HSE run on Ga-jadeite (GaNaSi₂O₆) finished: calculated band gap = 6.50 eV
DD-r2SCANH with spin-orbit coupling run on CsAs₃O₈ (C2/c) finished: calculated band gap = 6.52 eV
HSE run on Al₄ZnAs₄Se (R3m) finished: calculated band gap = 2.14 eV
HSE run on columbite-type magnesium metavanadate (Pbcn) finished: calculated band gap = 3.56 eV